Simulation summary

At the r²SCAN level, YbNiC2 (space group Cc) (no spin) shows a bulk modulus of 145 GPa.
At the r2SCAN0 level, thortveitite (scandium disilicate) (space group C2/m, #12) shows a net magnetic moment of 0.00 μB/atom.
At the r2SCAN0 level, cubic Cs2F6LiLu (space group Fm-3m, #225) shows a formation energy of -3.64 eV/atom.
At the GGA-PBE level, monoclinic C3La2N6 (space group C2/m, #12) shows a calculated band gap of 3.57 eV.
According to GGA-PBE, orthorhombic Be2N2Yb (space group Fddd, #70) has a bulk modulus of 164 GPa.
According to r2SCAN+U, orthorhombic Fe3Ni3O8 (space group Imm2, #44) has a volume of 10.3 Å³/atom.
At the r²SCAN level, cubic FeSeTe (space group P213, #198) (NM calculation) shows a density of 7.94 g/cm³ and a cohesive energy of 3.28 eV/atom.
At the GGA-PBEsol level, cubic Bi4Ni3U3 (space group I-43d, #220) shows a volume of 21.2 Å³/atom.
According to GGA-PBE, orthorhombic CeHf3N5 (space group Cmcm, #63) has a largest atomic moment of 0.32 μB, a magnetisation of 0.04 T, a size of the spin polarisation at Fermi level of 72 % and a lead of parallel spins over the best other order of 2.3 meV per magnetic atom.
At the r²SCAN level, tetragonal B4Co4LaLu (space group P4/mmm, #123) shows a volume of 12.1 Å³/atom.
According to r²SCAN, cubic Co3Sn4Ta5 (space group P-43m, #215) has a volume of 18.9 Å³/atom.
According to r2SCAN+rVV10, monoclinic As2PtSi2 (space group P21/c, #14) has a formation energy of -0.26 eV/atom.